{"compound": "Co3Ag", "space_group": "P-6m2", "method": "LDA", "density of electronic states g(E) within roughly 0.2 eV on either side of the Fermi level [states/eV per atom]": 0.958, "⟨vF⟩ [10⁵ m/s]": 2.892, "spin polarization near the Fermi level [%]": -62.18, "largest local spin magnetic moment μ_spin [Bohr magnetons]": 1.596}